[optB88-vdW] Ta2N2PBr (space group Pc): near-Fermi-level density of states (DOS, window half-width ≈ 0.4 eV) = 0.363 states/eV per atom
[r²SCAN+rVV10] trigonal W2Zr2S5Se3 (space group P3m1), same cell size and shape as W2Mo2S5Se3: near-Fermi-level density of states (DOS, window half-width ≈ 0.4 eV) = 0.212 states/eV per atom
[PBE] hexagonal Mn5Si3 (space group P6_3/mcm): near-Fermi-level density of states (DOS, window half-width ≈ 0.4 eV) = 1.150 states/eV per atom
[optB88-vdW] CaCd2 (space group P6/mmm): near-Fermi-level density of states (DOS, window half-width ≈ 0.4 eV) = 0.581 states/eV per atom, highest phonon frequency at q = 0 for the cell used in the calculation = 179.3 1/cm